{"formula": "AgZr2", "sg": "I4/mmm", "xc": "r2SCAN meta-GGA", "density of states within about 0.2 eV of the Fermi level [states/eV per atom]": 0.540, "mean Fermi velocity [10⁵ m/s]": 4.341}
{"formula": "HfAgGa2", "sg": "No. 123", "xc": "DFT (PBE)", "density of states within about 0.2 eV of the Fermi level [states/eV per atom]": 0.332, "mean Fermi velocity [10⁵ m/s]": 7.047}
{"formula": "TaTiGe2Si2", "sg": "No. 22", "case": "cell parameters taken from ZrTiGe2Si2", "xc": "LAK", "density of states within about 0.2 eV of the Fermi level [states/eV per atom]": 0.314}
{"formula": "Si5C3Ge2", "sg": "No. 160", "case": "(0001) plane strained biaxially by +3%, remaining dimensions unchanged", "xc": "DFT (PBE)", "density of states within about 0.2 eV of the Fermi level [states/eV per atom]": 0.207, "mean in-plane stress, positive in tension [GPa]": 5.832}
{"formula": "Mn3Ru3In2C2", "sg": "P4mm", "case": "+3.6% shear strain between [001] and [110]", "xc": "DFT-LDA", "density of states within about 0.2 eV of the Fermi level [states/eV per atom]": 0.785, "spin polarisation near the Fermi level [%]": -11.39, "largest spin moment on one atom [μB]": 2.177}
{"formula": "TaInSe2", "sg": "No. 187", "case": "cell parameters taken from TaInS2", "xc": "r²SCAN+rVV10", "density of states within about 0.2 eV of the Fermi level [states/eV per atom]": 0.286, "mean Fermi velocity [10⁵ m/s]": 4.028}
{"formula": "WReS4", "sg": "P-6m2", "case": "at 6 GPa", "xc": "DFT (PBEsol)", "density of states within about 0.2 eV of the Fermi level [states/eV per atom]": 0.550}
{"formula": "VNi3Te8", "case": "two-dimensional crystal, both in-plane lattice constants changed by +2.25%", "xc": "r2SCAN meta-GGA", "density of states within about 0.2 eV of the Fermi level [states/eV per atom]": 0.395, "spin polarisation near the Fermi level [%]": 31.89, "largest spin moment on one atom [μB]": 1.701}
{"formula": "Hf2ZrC2N", "sg": "No. 156", "xc": "DFT (PBE)", "density of states within about 0.2 eV of the Fermi level [states/eV per atom]": 0.169}
{"formula": "Sc2Sb2Te3", "sg": "No. 166", "xc": "DFT-LDA", "density of states within about 0.2 eV of the Fermi level [states/eV per atom]": 1.003}
{"formula": "TiWRu2", "sg": "No. 123", "case": "(001) plane strained biaxially by -4.5%, remaining dimensions unchanged", "xc": "r2SCAN meta-GGA", "density of states within about 0.2 eV of the Fermi level [states/eV per atom]": 0.600, "mean Fermi velocity [10⁵ m/s]": 5.563, "energy relative to the unstrained cell [meV/atom]": 131.5, "mean in-plane stress, positive in tension [GPa]": -34.77}
{"formula": "calcite-type VBO3", "sg": "R-3c", "case": "-1% biaxial strain in the (0001) plane", "xc": "DFT (PBEsol)", "density of states within about 0.2 eV of the Fermi level [states/eV per atom]": 0.390, "spin polarisation near the Fermi level [%]": 100, "largest spin moment on one atom [μB]": 1.888, "energy relative to the unstrained cell [meV/atom]": 2.274, "mean in-plane stress, positive in tension [GPa]": -4.249}
{"formula": "1T-lithium vanadium disulfide", "xc": "AM05", "remark": "not the ground state; doubtful: it relaxed to a cell whose proportions differ from the given one's by over 8%", "density of states within about 0.2 eV of the Fermi level [states/eV per atom]": 0.436, "mean Fermi velocity [10⁵ m/s]": 2.918, "largest spin moment on one atom [μB]": 0.000}
{"formula": "rock-salt aluminum arsenide", "sg": "No. 225", "xc": "DFT (PBE)", "density of states within about 0.2 eV of the Fermi level [states/eV per atom]": 0.418, "mean Fermi velocity [10⁵ m/s]": 7.399, "energy relative to the wurtzite structure [meV/atom]": 271.5}
{"formula": "MoP", "sg": "P-6m2", "xc": "r2SCAN meta-GGA", "density of states within about 0.2 eV of the Fermi level [states/eV per atom]": 0.380, "mean Fermi velocity [10⁵ m/s]": 6.334}
{"formula": "LaIr3Si2", "sg": "No. 191", "case": "at 2.5 gigapascals", "xc": "DFT-LDA", "density of states within about 0.2 eV of the Fermi level [states/eV per atom]": 0.245}